Calculated properties

crystal & space group & system & functional & result \\
\hline
Mo2 Ni1 P4 V1 & No. 164 & - & r2SCAN + SOC & magnetocrystalline anisotropy energy per unit volume 0.040 MJ/m³; E_MCA 0.027 meV per magnetic atom \\
Al4 Au5 & No. 71 & - & DFT (r2SCAN) & bulk modulus K 127 GPa \\
As2 Ca1 O8 Sn1 & No. 12 & - & DFT (r2SCAN) & bulk modulus divided by modulus of rigidity 1.51; longitudinal speed of sound 5.23 km s⁻¹; vt 3.10 km s⁻¹; Debye-averaged speed of sound 3.43 km s⁻¹; TD 429 K; lower limit of lattice thermal conductivity 1.1 W/(m K) \\
Ga4 In9 Sc11 & No. 65 & - & DFT (r2SCAN) & avg. Bader vol. (Sc) 13.3 Å3; avg. Bader vol. (In) 29.4 Å3; avg. Bader vol. (Ga) 24.4 Å3 \\
Al1 Ga1 Y2 & No. 11 & - & DFT (r2SCAN) & elastic tensor component C46 10.0 GPa \\
As2 Ba1 Cu4 & No. 166 & - & DFT (r2SCAN) & ε2 at 3 eV excluding the intraband (Drude) term 9.9; ε2 at 5 eV excluding the intraband (Drude) term 7.8 \\
Au1 Ca1 In4 & No. 63 & - & DFT (r2SCAN) & ε2 at 0.5 eV excluding the intraband (Drude) term 104; ε2 at 0.75 eV excluding the intraband (Drude) term 67; ε2 at 1 eV excluding the intraband (Drude) term 52; ε2 at 1.25 eV excluding the intraband (Drude) term 46; ε2 at 1.5 eV excluding the intraband (Drude) term 38; ε2 at 2 eV excluding the intraband (Drude) term 25 \\
Hf2 P7 Ru12 & No. 174 & - & DFT (r2SCAN) & bulk modulus K 261 GPa \\
rutile CrO2 & P42/mnm & - & r2SCAN+U & color coordinate L* 42; CIE 1976 a* coordinate -1; b* value -8; chroma (C*ab) 8 \\
Ba1 Cr1 F6 Na1 & No. 149 & - & r2SCAN+U & 5p orbital population per Ba atom (occupied states) 5.9; Ba 5p-band center vs. VBM (occupied states) -10.53 eV; 3d orbital population per Cr atom (occupied states) 3.8; Cr 3d-band center vs. VBM (occupied states) -1.96 eV; 2p orbital population per F atom (occupied states) 5.7; F 2p-band center vs. VBM (occupied states) -3.41 eV \\
Eu1 Ir1 Os1 Si2 & No. 119 & - & DFT (r2SCAN) & μ0M 0.92 T; electron spin polarisation at εF 39 % \\
Rh2 Sn1 Y1 & No. 123 & tin-119 Mössbauer spectra & DFT (r2SCAN) & Sn Mössbauer shift δ (w.r.t. CaSnO3 or SnO2) 1.59 mm/s; Sn Mössbauer ΔEQ -0.79 mm/s; main component Vzz of the EFG tensor at Sn 9.56 ×10²¹ V/m²; tin electric field gradient (EFG) asymmetry parameter 0.00 \\
Br4 Ga1 Hg1 Na1 & No. 12 & - & r2SCAN+rVV10 & main component Vzz of the EFG tensor at Na -0.26 ×10²¹ V/m²; sodium electric field gradient (EFG) asymmetry parameter 0.32; Na quadrupolar coupling magnitude 0.656 MHz; highest Na NQR frequency 0.334 MHz; main component Vzz of the EFG tensor at Ga -4.53 ×10²¹ V/m²; gallium electric field gradient (EFG) asymmetry parameter 0.70 \\
As3 Cr4 & No. 8 & - & DFT (r2SCAN) & ωp 1.29 eV; √⟨v_F²⟩ 1.72 ×10⁵ m/s; ρλ 61.6 ×10⁻¹⁶ Ω m²; lowest Drude plasma frequency 0.81 eV; largest intraband plasma frequency 1.90 eV; figure of merit ρλ along the optimal transport axis 32.4 ×10⁻¹⁶ Ω m² \\
Ca1 Pd7 Pt2 Sr2 & No. 166 & - & DFT (r2SCAN) & Ca quadrupolar coupling magnitude 3.93 MHz; highest Ca NQR frequency 0.843 MHz \\
C10H15As5Cu2FeI2 & P-1 & - & r2SCAN+rVV10 & formation energy -0.1 eV atom⁻¹ \\